Computed values

wurtzite BeO (P63mc), interstitial H, charge +1 by r2SCAN => d(H–O) to the closest O atom 0.96 Å, d(H–Be) to the closest Be atom 1.78 Å, hydrogen–beryllium separation for the 2nd through 4th closest neighboring beryllium atoms 2.13 Å, hydrogen–oxygen separation for the 2nd through 4th closest neighboring oxygen atoms 2.15 Å